| Formula | Symmetry | Theory | Result |
|---|---|---|---|
| PdLaGe3 | I4mm | r2SCAN | plasma frequency 4.86 eV; rms Fermi velocity 8.93 ×10⁵ m/s; resistivity times mean free path 19.2 ×10⁻¹⁶ Ω m²; lowest plasma frequency 2.93 eV; highest plasma frequency 5.58 eV; resistivity times mean free path along best axis 15.0 ×10⁻¹⁶ Ω m² |
| CaZn5 | Cmcm | r2SCAN | resistivity times mean free path along worst axis 17.4 ×10⁻¹⁶ Ω m² |
| Nb2Ni3Se8 | Pbam | r2SCAN | formation energy -0.70 eV per atom |
| Pd3LaSb2 | C2/m | r2SCAN | formation energy -0.88 eV per atom |
| MnWV2 | F-43m | r2SCAN | interband ε2 (3 eV) 22; interband ε2 (5 eV) 17 |
| PuYRb2Se4 | P2/m | r2SCAN+rVV10 | mean Bader charge (Rb) 0.79 e; mean Bader charge (Y) 1.98 e; mean Bader charge (Pu) 1.75 e; mean Bader charge (Se) -1.33 e |
| TaGa2Sr3O9 | P-3m1 | r2SCAN | magnetic moment 0.00 μB per atom |
| Ga10PtCa2 | I4/mmm | r2SCAN | formation energy -0.48 eV per atom |